According to PBE+D3(BJ), the I_Te defect in ordered GaTe0.5Se0.5 in R3m, rhombohedral (at a (0001) biaxial strain of -1% (ordered structure's axes), site fraction 1/7) has a unit-cell parameter a of 3.899 Å, a cell parameter along the c axis of 24.53 Å, an average distance from the dopant site to its 3 nearest neighbors of 2.791 Å and a relative variation of the volume per atom of 0.147 %.
According to DFT (PBEsol), the Si_Al defect in AlFeBi2O6 in R3, rhombohedral (on 1 of 4 sublattice sites) has a unit-cell parameter a of 5.476 Å, a cell parameter along the c axis of 13.47 Å, an average distance from the dopant site to its 6 nearest neighbors of 1.819 Å and a relative variation of the volume per atom of -0.565 %.